| Crystal | System | Method | Remark | ΔH_rxn at 298 K [kJ mol⁻¹] |
|---|---|---|---|---|
| the gas-phase oxidative addition PtCl2(CO) + HBr → PtHBrCl2(CO) | - | CCSD(T)//ωB97X-D3(BJ) | the same calculation in ωB97M-V missed its lab check on transition metals' reaction enthalpies | -29.8 |
| gas-phase protolysis Rh(hfac)(CO)2 + CH3CH(CH3)OH → Rh(CH3CH(CH3)O)(CO)2 + Hhfac | Hhfac: hexafluoroacetylacetone (enol), hfac: hexafluoroacetylacetonate | r²SCAN-D4//ωB97X-D3(BJ) | the same calculation in ωB97M-V missed its lab check on transition metals' reaction enthalpies | 122.9 |